Simulation summary

According to r2SCAN meta-GGA, a Znᵢ center in silicon carbodiimide nitride in Aea2, No. 41 (remark: this charge state isn't settled) has a nearest-neighbour Zn–C distance, charge state -1 of 2.08 Å, a nearest-neighbour Zn–C distance, charge state -2 of 1.93 Å and a nearest-neighbour Zn–C distance, charge state -3 of 1.94 Å.
At the r2SCAN meta-GGA level, Zn on C's site in 3C-SiC in F-43m shows a nearest-neighbour Zn–C distance, charge state +4 of 2.14 Å, a Zn dopant offset from the lattice site at q = +4 of 1.30 Å, a nearest-neighbour Zn–Si distance, charge state +3 of 2.22 Å and a Zn dopant offset from the lattice site at q = +3 of 0.14 Å.
At the r2SCAN meta-GGA level, a Zn(C) center in carbon in Fd-3m, No. 227 shows a nearest-neighbour Zn–C distance, charge state -2 of 1.78 Å and a Zn dopant offset from the lattice site at q = -2 of 0.00 Å.